DFT results

γ-MoC [No. 187] by r²SCAN → electronic density of states near the Fermi level (within about 0.2 eV) 0.197 states/eV per atom, avg. Fermi velocity v_F 5.787 10⁵ m/s, direction-averaged ω_p 4.180 eV, in-plane Drude plasma frequency 4.365 eV, intraband plasma frequency ω_p (E ∥ c) 3.782 eV, ρ_0λ averaged over transport directions 17.22 10⁻¹⁶ Ω m²